First-principles data

- TaV2O6N (Pa-3), window: 700 1400: r2SCAN dominant Raman peak position (700–1400 cm⁻¹ window) 729 1/cm, absolute Raman efficiency of the dominant line in the 700–1400 cm⁻¹ window 1136.5 10⁻⁹ per cm and steradian, total Raman efficiency S_tot in the 700–1400 cm⁻¹ window without LO lines 1267.8 10⁻⁹ per cm and steradian, integrated intensity of the strongest Raman peak between 700 and 1400 cm⁻¹ relative to the whole spectrum 55 %, highest Γ-point phonon frequency without LO–TO splitting 1109 1/cm